Calculated properties

* substitutional Na on the Cu site in amorphous Cu50Ta50, averaged over the different sites: r2SCAN (remark: this method missed its lab check; a learned potential made the glass; only 1 site gave a value; sites were chosen for an easy hop of the host's atom) relative activation energy for vacancy hopping vs Cu (barrier difference less binding) -0.58 eV